monoclinic SrCaSn$_{4}$ (P2/m) / r²SCAN / mean distance from the Ca site to its 6 nearest neighbours 3.284 Å
orthorhombic MnFe$_{3}$Co$_{2}$Pd$_{4}$ (Pmm2) / HSE (remark: doubtful: it includes the strain energy of another functional's geometry) / formation energy -0.3 eV/atom